First-principles data

formula	symmetry	theory	result
CaEuFeNbO6	F-43m	r2SCAN+U	L* 45; CIELAB red-green coordinate a* 4; CIELAB b* (+ yellow, − blue) -1; chroma (C*_ab) 5
Fe21P6W2	Fm-3m	r2SCAN	Fermi-level density of states g(E_F) in the presence of SOC 0.61 per eV per atom; spin-orbit-corrected cohesive energy E_coh 4.69 eV/atom
In6MgSn5	Cmmm	r2SCAN	n(Sn 5p) per atom summed over filled states 2.3; normalized first moment of the occupied Sn 5p projected density of states about E_F -3.13 eV
Tl2B4O7	P-1	r2SCAN shifted to the HSE06 gap	long-wavelength limit of the optical refractive index n_∞ 1.84; ε_inf 3.37; RI at 589 nm 1.88; long-wavelength refractive-index anisotropy 0.070; birefringence value (Δn) at λ = 589 nm 0.075; Abbe coefficient 27